First-principles data

1. KHf2N3 (P-3m1, no. 164): DFT-r2SCAN mean atomic volume 14 Å^3/atom
2. NdYGe2 (Pmn21, no. 31): DFT-r2SCAN shear modulus G 58 GPa, modulus of elasticity 140 GPa